Compound	Space group	System	Functional	Remark	Electron affinity χ [eV]
BaHfS3(10-10)	R-3c	8.1 Å slab	DFT-HSE06	-	3.81
BiBr6Rh	C2	isolated sheet, 3-layer slab	TM	-	4.76
Ba2Sr2P2O	I4/mmm	(100) surface, 12.1 Å film	DFT-HSE06	-	2.08
As2BeK2Rb2	-	(11-20) slab, slab thickness of about 8 Å, indexed in the ordered cell, Be atoms nearest the surface replaced with Zn	DFT-PBEsol	-	2.53
As4Ga5N(100)	Imm2	7.7 Å slab	DFT (LDA)	-	4.09
ordered In0.4Al0.6P0.6Sb0.4(11-20)	R3m	6.2 Å slab	DFT-PBEsol	-	4.91
AlAs2In2Sb(100)	I-4m2	4.3 Å slab	DFT-r2SCAN	-	3.60
Pb3S4SeSn2(100)	I4mm	6.2 Å slab	DFT-HSE06	doubtful: the cells may differ in a second way, such as a distortion that only some of them made, so their differences needn't come from the stated change	3.74
F6TaTl(11-20)	R-3m	3.9 Å slab	DFT-r2SCAN	-	3.18
AuBaBiSe3(001)	P2_1/m	9.1 Å slab	DFT-r2SCAN	-	3.79
ordered Sc0.5Al0.5N(100)	P4/nmm	12.3 Å slab	optB88-vdW	-	3.41
Ge4S2SeTe	P21/m	(010) surface, 5.9 Å film	DFT-PBEsol	-	4.18